Computed values

Task: estimate the r²SCAN+rVV10 result for rhombohedral CoPt3Se8 (R-3m, #166).
Answer: ΔHf -0.39 eV per atom

Task: estimate the vdW-DF3-opt1 result for neutral C in an interstitial position in tetragonal ordered Hf0.75Ti0.25Ir3 (P4/mmm, #123) (32 atoms per supercell).
Answer: density of electronic states g(E) within roughly 0.4 eV on either side of the Fermi level 0.568 states/eV per atom

Q: What does PET-OMat-S (machine-learned potential) give for the (001) tetragonal AgSr4 surface (I4/m, #87) (6.0 Å thick layer)?
A: The surface energy per unit area is 0.39 J/m2.

Task: estimate the LDA result for the (110) surface of TiMo2 (I4/mmm) (11.0 Å film).
Answer: density of electronic states g(E) within roughly 0.2 eV on either side of the Fermi level 0.951 states/eV per atom

Task: estimate the GGA-PBEsol result for a (001) thin film of Ca3In2Mg2 (thickness t ≈ 10 Å (ordered-cell indices), Li substitution at the outermost Ca sites).
Answer: work function φ 3.38 eV

Q: What does r²SCAN give for Ni substituting for Pd in Nb6VPd (I4/mmm) (1 in 4)?
A: The substitution energy E_sub is 0.49 eV.

Task: estimate the HSE result for the (100) surface of In5As2Sb3 (Imm2) (9.0 Å film).
Answer: E_vac − E_VBM 5.07 eV

Task: estimate the OFR2 result for a neutral Al vacancy in InAlBSb3 (Imm2) (30-atom cell, from the pure elements) (remark: doubtful: it includes the strain energy of another functional's geometry).
Answer: ΔEf 1.66 eV

Task: estimate the HSE12 result for the (11-20) rhombohedral Mo4NbTa2Ti surface (R-3m, #166) (6.8 Å thick layer).
Answer: calculated energy band gap 0.00 eV

Task: estimate the HSE result for the (001) surface of Ti3Ge (Cmcm) (9.1 Å film).
Answer: work function φ 4.27 eV

Q: What does rigid-ion Morse (force field) give for TiSnGe2O8 (Immm)?
A: The polycrystalline shear wave velocity is 4.861 km/s and the θD^el is 739.8 K.

Q: What does mBEEF give for neutral antisite Ir on the Nb sublattice (site 1 of 2) in monoclinic AlIrMo4Nb2 (Pm, #6) (32-atom cell, chemical potentials of the pure elements) (remark: doubtful: it includes the strain energy of another functional's geometry)?
A: The ΔEf is -0.09 eV.

Q: What does vdW-DF-C09 give for orthorhombic FeNb2Zn (Cmmm, #65)?
A: The density of electronic states g(E) within roughly 0.4 eV on either side of the Fermi level is 0.942 states/eV per atom.

Task: estimate the PET-OMAD-S (machine-learned potential) result for rhombohedral Pt4Rh (R-3m, #166).
Answer: volume per atom 14.7 Å³/atom

Q: What does GGA-PBEsol give for neutral antisite Ga on the La sublattice in tetragonal Au2GaLaSi (P4/nmm, #129) (40-atom cell, chemical potentials of the pure elements)?
A: The ΔEf is 4.18 eV.

Q: What does GGA-PBEsol give for the (10-10) hexagonal Pd6Sb3Y2 surface (P-62m, #189) (6.6 Å thick layer)?
A: The work function φ is 4.11 eV.

Q: What does PBEsol+DMFT give for a Zn dopant on a Cu site (next to 2 Co, 6 Cu and 4 Ni) in monoclinic CoCu2Ni (P2/m, #10) (x_Zn = 25%)?
A: The largest long-lived d-shell local moment in the paramagnetic state is 1.020 μB and the largest instantaneous d-shell moment m_inst is 1.631 μB.

Task: estimate the LDA result for a Mn dopant on a Pt site in tetragonal AuCuInPt (I-4m2, #119) (substitution level 1/8) (remark: doubtful: it includes the strain energy of another functional's geometry).
Answer: substitution energy E_sub 1.62 eV

Task: estimate the BEEF-vdW result for Sn substituting for Al in Co2NiAl (P4/mmm) (1 in 8) (remark: doubtful: it includes the strain energy of another functional's geometry).
Answer: substitution energy E_sub 1.42 eV

Task: estimate the r²SCAN result for a neutral Mo vacancy in tetragonal MoPd4 (I4/m, #87) (30-atom cell, Mo-rich growth conditions).
Answer: ΔEf 1.91 eV

Task: estimate the HSE result for the (11-20) trigonal BaCl6InLi surface (P312, #149) (9.9 Å thick layer).
Answer: calculated energy band gap 4.60 eV

Task: estimate the r²SCAN result for the (11-20) surface of PtPdSi4 (R-3m) (8.2 Å film).
Answer: density of electronic states g(E) within roughly 0.2 eV on either side of the Fermi level 0.209 states/eV per atom

Task: estimate the GGA-PBEsol result for an Ag dopant on a Ni site in tetragonal BCNiTb (P4/nmm, #129) (substitution level 1/8).
Answer: length of lattice vector a 3.529 Å, cell parameter along the c axis 7.557 Å, average nearest-neighbor distance at the 4-coordinate dopant site 2.250 Å and ΔV_atom/V_atom 2.321 %

Q: What does r²SCAN give for a neutral Ga vacancy in tetragonal ordered In0.25Ga0.25Al0.5N (P-42c, #112) (32-atom cell, chemical potentials of the pure elements)?
A: The ΔEf is 7.57 eV.

Q: What does LDA give for F substituting for N in rock-salt MnN (Fm-3m) (1 in 16) (remark: not the ground state; doubtful: it includes the strain energy of another functional's geometry)?
A: The substitution energy E_sub is -0.76 eV.

Task: estimate the LDA result for Ti4CuNiAl6 (P-3m1).
Answer: density of electronic states g(E) within roughly 0.4 eV on either side of the Fermi level 0.932 states/eV per atom and maximum local spin moment 0.000 μB

Task: estimate the HSE result for a neutral Sc vacancy in Sc6Al2N (Fm-3m) (36-atom cell, from the pure elements) (remark: doubtful: it includes the strain energy of another functional's geometry).
Answer: ΔEf 1.63 eV

Q: What does r²SCAN give for neutral antisite B on the Rh sublattice in cubic BMgRh3 (Pm-3m, #221) (35 atoms per supercell)?
A: The density of electronic states g(E) within roughly 0.4 eV on either side of the Fermi level is 0.676 states/eV per atom.

Task: estimate the r²SCAN result for a Ti dopant on a Ta site (site 3 of 3) in tetragonal ordered Ta0.75Nb0.25Mo (P4/mmm, #123) (substitution level 1/12).
Answer: substitution energy E_sub 0.35 eV

Q: What does r²SCAN give for rhombohedral Pd2Te3 (R-3m, #166)?
A: The calculated energy band gap is 0.00 eV.

Q: What does rVV10 give for the (100) tetragonal IrRh2Zn surface (I-4m2, #119) (3.8 Å thick layer)?
A: The density of electronic states g(E) within roughly 0.2 eV on either side of the Fermi level is 1.196 states/eV per atom.

Q: What does r²SCAN+SOC give for the (110) tetragonal Cu4Mo surface (I4/mmm, #139) (5.4 Å thick layer) (remark: doubtful: it includes the strain energy of another functional's geometry)?
A: The surface energy per unit area is 2.20 J/m2.